{"formula": "lutetium nickel borocarbide (LuNi2B2C)", "sg": "I4/mmm", "xc": "r²SCAN", "magnetic moment [μ_B/atom]": 0.00}
{"formula": "Rb2LiScI6", "sg": "I4/m", "xc": "r2SCAN+rVV10", "magnetic moment [μ_B/atom]": 0.00}
{"formula": "Cs4Cu3O4", "sg": "I4/mmm", "xc": "r2SCAN+rVV10", "magnetic moment [μ_B/atom]": 0.00}
{"formula": "MgNi7H4", "sg": "I4/mmm", "xc": "GGA-PBE", "magnetic moment [μ_B/atom]": 0.00}